First-principles data

- the reaction Ti(N(CH3)2)Cl2* → TiCl2* + N(CH3)2* on N/Ti-terminated TiN(100): optB88-vdW//rev-vdW-DF2 (remark: this method puts whole depositions too far uphill) reaction energy (each species adsorbed separately) 0.94 eV
- one Ne atom on free-standing graphene with a six-atom hole (one ring) whose 6 rim atoms each carry one H: rev-vdW-DF2 on r²SCAN+rVV10 geometries (remark: r2SCAN+rVV10 missed its lab check on the few such cases measured) adsorption energy (in its physisorption well, negative if bound) -0.041 eV
- the gas-phase reaction [ZnCl(OtBu)]2 → 2 ZnCl(OtBu): r²SCAN-D4//PBE0-D3(BJ) (remark: not checked against measurements) dissociation enthalpy at 298 K 193.7 kJ/mol
- aqueous cleavage of the Si-O bond of Si(OSiH3)(OH)2-OSiH3 (a cluster model of SiO2) by water (helped by NH4⁺), 3 additional explicit H₂O, etchant at 1 mol L⁻¹, associative reaction path: LC-ωPBE-D3(BJ)/SMD//B3LYP-D4 (remark: this method missed its lab check; the change with temperature is unreliable) log10 of the Eyring rate per bond in s⁻¹ (80 °C, 1 mol/L of etchant) -2.6
- HF-induced Si–H bond rupture in SiH₃-H in aqueous media, 3 additional explicit H₂O, etchant at 1 mol L⁻¹, associative reaction path: LC-ωPBE-D3(BJ)/SMD//B3LYP-D4 (remark: this method missed its lab check) Gibbs energy of the reactant complex relative to the separated reactants (25 °C) 24.7 kJ/mol, Gibbs energy of the intermediate relative to the separated reactants (adduct, 25 °C) 83.2 kJ/mol, Gibbs energy of the product complex relative to the separated reactants (25 °C) -42.1 kJ/mol
- cleavage of fluorine from surface-bound PF₂, with PF and F both staying adsorbed, on tetragonal MoSi₂(112) terminated by silicon: RPBE//rev-vdW-DF2 activation barrier from the adsorbed reactant 0.86 eV
- amorphous SiO2 with 4.1 OH per nm², reaction O-H* + Hf(OtBu)4 → O-Hf(OtBu)3* + tBuOH (Hf(OtBu)4 = tetrakis(tert-butoxo)hafnium) at a full inhibitor layer of bis(dimethylamino)dimethylsilane (bound by SiMe2(NMe2)2 + H* → SiC4H12N* + C2H7N; 2.1 per nm²), 1.45 nm² cell, gas at 10 Pa: transition-state theory on r²SCAN+rVV10 (remark: not checked against measurements; crowded by its periodic images; one patch of a glass that a learned potential made; the slab has a lower form; with estimated vibrations) log10 of the net rate per site in s⁻¹, ignoring competing reactions (150 °C) -14.2, log10 of the net rate per site in s⁻¹, ignoring competing reactions (250 °C) -12.7, log10 of the net rate per site in s⁻¹, ignoring competing reactions (350 °C) -11.7
- beta-Si₃N₄ [P6₃/m, #176], C on the N site, charge 0, spin 1/2, on the N site with 3 Si at a mean 1.73 Å, about C3h symmetry, nucleus: N with 3 Si at 1.73 Å, 2.85 Å from the atom with the most spin, mean of 3 alike: r²SCAN on HSE06 geometries (remark: in a test radical the isotropic part was over 25% off the all-electron value) isotropic ¹⁴N hyperfine coupling a -1.02 MHz, axial ¹⁴N hyperfine coupling b (A∥ = a + 2b) -0.09 MHz
- clean (010) face of orthorhombic NiSi (Pnma, shortest axis b), C atom (bonded to H, N and C, and to Si of the surface) of intact adsorbed pyridine, at a coverage of 0.89/nm²: r²SCAN ΔSCF on r²SCAN+rVV10 geometries (remark: not checked against measurements; the thin slab distorts; the surface is metastable, as it has a lower form) core-level C 1s binding-energy shift (relative to C bonded to H, N and C in gaseous pyridine, after adding the adsorbate-free surface's work function) -1.38 eV, initial-state part of the C 1s shift (relative to C bonded to H, N and C in gaseous pyridine, after adding the adsorbate-free surface's work function) 1.32 eV, final-state (screening) part of the C 1s shift (relative to C bonded to H, N and C in gaseous pyridine, after adding the adsorbate-free surface's work function) -2.70 eV
- alpha-Pt₂Si, geometry optimized at the r²SCAN level: r²SCAN + spin-orbit coupling ballistic conductance per area (across the (001) plane) 0.916 ×10¹⁵ S/m², ballistic conductance per area (across the (100) plane) 0.477 ×10¹⁵ S/m², ballistic conductance per area (across the (110) plane) 0.514 ×10¹⁵ S/m², ballistic conductance per area (across the (101) plane) 0.659 ×10¹⁵ S/m², ballistic conductance per area (across the (111) plane) 0.595 ×10¹⁵ S/m²
- the gas-phase silylation MoO2Cl2 + SiH2Cl2 → MoO2(SiHCl2)Cl + HCl: ωB97X-D3(BJ) Mo-Cl distance (reacting bond in the first reactant) 2.24 Å, Mo-Cl Mayer bond order (reacting bond in the first reactant) 1.00, Hirshfeld charge on the Mo in the first reactant 0.89 e, H-Si distance (reacting bond in the second reactant) 1.47 Å, H-Si Mayer bond order (reacting bond in the second reactant) 0.94
- Si substituting for Cu at the (112)[11̄0] symmetric tilt grain boundary in θ-CuAl₂, with 1.21 solute atoms per square nanometre: RPBE (remark: not checked against measurements; may include another fault beside the boundary; a lower structure may exist; the solute's site lies off the boundary plane) segregation energy from the same sort of site in bulk CuAl2 (negative if bound) (most stable site) 0.23 eV
- gaseous Ir(CO)3(NO), name: tricarbonyl(nitrosyl)iridium: binary-encounter-Bethe (BEB) theory on Hartree-Fock orbitals with an ωB97M-V threshold (remark: not checked against measurements; Hartree-Fock's electronic state may differ from DFT's) total electron-impact ionization cross section at 10 eV 0.304 Å², total electron-impact ionization cross section at 12 eV 0.938 Å², total electron-impact ionization cross section at 15 eV 2.11 Å², total electron-impact ionization cross section at 20 eV 4.13 Å², total electron-impact ionization cross section at 30 eV 8.74 Å², total electron-impact ionization cross section at 50 eV 13.3 Å²
- O vacancy near the interface of amorphous Al₂O₃ on cubic bixbyite In₂O₃(001), 2.5 Å into the bixbyite In2O3 from interface 2, total charge 0, reaction: the O vacancy + H2 → 2 H on its cations: RPBE (remark: one path at one site in one model; not checked against measurements) forward barrier 0.50 eV, reverse barrier 1.05 eV, reaction energy (final less initial state) -0.56 eV
- low-density a-InGaZnO₄ (ρ = 5.24 g/cm³), In atom (neighbours O at 2.07, 2.08, 2.13, 2.17 and 2.23 Å; nearest metal In at 3.24 Å; 4.49 Å from the defect) at an O vacancy (charge +1; the missing O was bonded to 2 In and 1 Ga; nearest metals Ga at 1.8 Å, In at 2.3 Å, In at 2.4 Å, Ga at 3.2 Å and In at 3.4 Å): r2SCAN (remark: a learned potential made the glass; this form is never the stable one in HSE06) net s spin on the atom (in its PAW sphere) 0.003 electrons, net p spin on the atom (in its PAW sphere) 0.001 electrons, net d spin on the atom (in its PAW sphere) 0.000 electrons
- a 4-atom Au cluster on graphene, unreacted with the surface: r²SCAN+rVV10 (remark: this method missed its lab check) energy of the heaped or upright form less the flat-lying form -0.48 eV
- NH adlayer on the Si-terminated NbSi₂(101̄2) surface, 1.53 nm² surface supercell: rev-vdW-DF2 (remark: the surface itself rearranges) work function (16.3 per nm²) 3.98 eV, mean Bader charge per adsorbate (16.3 per nm²) -1.41 e, work function (17.6 per nm²) 4.41 eV, mean Bader charge per adsorbate (17.6 per nm²) -1.40 e
- first intermediate in the aqueous cleavage of the Si-O bond of Si(OH)3-OSiH3 (a cluster model of SiO2) by water, 6 further explicit waters, in pure water, associative path; at this point: adduct: ωB97M-V/SMD//B3LYP-D4 Si-O Wiberg bond order (bond to the leaving group) 0.51, intrinsic atomic orbital charge on the central Si 1.86 e, intrinsic atomic orbital charge on the leaving O -1.02 e
- monoclinic hafnium zirconium oxide (HfZrO₄) [Pc, #7], Al on the Hf site paired with F on the O site, chemically ordered alloy, most stable configuration at every charge state: HSE06 (remark: not checked against measurements) transition level above valence band (-1/-2) 5.47 eV, pressure coefficient of the transition level's height above the valence band (-1/-2) 16 meV/GPa, pressure coefficient of the transition level's depth below the conduction band (-1/-2) -5 meV/GPa
- the aqueous oxidation of the Si-H bond of Si(OH)-H on an edge of a ten-atom cage cut from silicon and capped with H, as on a (100) face (a cluster model of silicon) by H2O2, 3 further explicit waters, etchant at 1 mol/L, multistep oxidation: r²SCAN-D4/SMD//B3LYP-D4 (remark: this method missed its lab check) Gibbs energy of the reactant complex relative to the separated reactants (25 °C) 15.8 kJ/mol, Gibbs energy of the intermediate relative to the separated reactants (adduct, 25 °C) 60.6 kJ/mol, Gibbs energy of the second transition state relative to the separated reactants (H-O forms, Si-H breaks, O-O breaks and H transfer, 25 °C) 67.3 kJ/mol, Gibbs energy of the product complex relative to the separated reactants (25 °C) -421.6 kJ/mol
- gaseous bis(acetylacetonato)zinc (Zn(acac)2), Zn atom (bonded to 4 O), free molecule: PBEsol ΔSCF on r²SCAN+rVV10 geometries (remark: its lab check passed, but lacked some of these elements) core-level Zn 2p3/2 binding-energy shift (relative to Zn bonded to 2 C in gaseous ZnMe2) -1.61 eV
- substrate-free HfO₂ film with a thickness of 3 cation layers, cut parallel to the (101) plane of the polar Pca21 crystal, bulk P ∥ c, clean slab, +/− faces set by P as cut: r²SCAN+rVV10 (remark: not checked against measurements; the film left that phase as it relaxed, and what it became depends on the search) mean bond length in cation layer 1 (counted from the polarization's positive face) 2.051 Å, mean bond length in cation layer 2 (counted from the polarization's positive face) 2.081 Å, mean bond length in cation layer 3 (counted from the polarization's positive face) 2.051 Å
- w-AlN, B on the Al site paired with B on the Al site, global-minimum configuration found for each charge state: HSE06 (remark: not checked against measurements) lowest principal value of the elastic dipole (positive if it expands the crystal) (charge +1, Fermi level at the valence band top) -27.4 eV, middle principal value of the elastic dipole (positive if it expands the crystal) (charge +1, Fermi level at the valence band top) -19.9 eV, highest principal value of the elastic dipole (positive if it expands the crystal) (charge +1, Fermi level at the valence band top) -11.8 eV
- gaseous CoCp(N2)⁺, quartet, cation of: (cyclopentadienyl)(dinitrogen)cobalt: ωB97X-D3(BJ) zero-point energy 2.512 eV